Computed values

[r²SCAN+rVV10] amorphous Si3N4 terminated with 4.3 F atoms and 4.3 NH groups per nm², etch step (*N)2(*NH)SiF + HCl(g) → (*N)(*NH)SiClF + *NH (HCl breaking the Si-N back bond (to *N)), at the Si that starts bonded to F at 1.59, N at 1.69, N at 1.80 and N at 1.84 Å, whose 1.80 Å bond breaks, 1.16 nm² cell (remark: one patch of a glass that a learned potential made; one site of one small amorphous model; the surface is metastable, as it has a lower form): E_HOMO (slab, before reaction, vs. vacuum) = -6.24 eV, vacuum-referenced lowest unoccupied eigenvalue of the slab prior to the step = -2.20 eV, transition-state shift in the cell's outward dipole moment, referenced to the surface before the step = -0.50 e Å, Hirshfeld charge of the reacting N in the TS = -0.24 e
[r²SCAN+rVV10] α-cristobalite SiO2(101) with 4.9 single silanols per nm², reaction O-H* + Al2Me6 → O-Al2Me5* + CH4 (first ligand exchange), 1.63 nm² cell: pre-reaction HOMO level of the slab relative to E_vac = -8.31 eV, lowest unoccupied eigenvalue of the slab prior to the step (E_vac = 0) = -1.60 eV, slab HOMO energy vs. vacuum after reaction (any gas-phase product removed) = -6.22 eV, position of the reacted slab's lowest empty electronic state relative to E_vac after release of any product gas = -1.53 eV